Calculated properties

1. CuMg24Cd7O31F(110) surface in Cm: DFT (r2SCAN) surface formation energy 1.29 J m-2
2. MgRhP(001) surface in Pnma: DFT (r2SCAN) surface formation energy 1.14 J m-2